First-principles data

Task: estimate the hybrid DFT (HSE06) result for Sc3RhGaAl2SnGe (Pm, No. 6).
Answer: formation energy -0.9 eV per atom